formula, symmetry, experiment, method, result
Ag2LiPS4, "I222, no. 23", -, r2SCAN+rVV10, density 4.04 g/cm³; energy above competing phases 21 meV/atom; cohesive energy 3.48 eV/atom
PtI4, "Fdd2, no. 43", "PtI4 (phase not stated): density 6.064 g/cm³ (298 K), cohesive energy 2.22 eV per atom (heats of formation)", r2SCAN+rVV10, density 6.97 g/cm³; cohesive energy 2.44 eV/atom; states at Fermi level 0.776 per eV per atom
inverse tetragonal Heusler SnPtMn2, -, -, r2SCAN+rVV10, density 10.90 g/cm³; energy above competing phases 71 meV/atom; cohesive energy 4.50 eV/atom; states at Fermi level 0.39 per eV per atom
CuUSi, "P63/mmc, no. 194", -, r²SCAN, density 9.57 g/cm³; energy above competing phases 13 meV/atom; cohesive energy 5.02 eV/atom; states at Fermi level 1.02 per eV per atom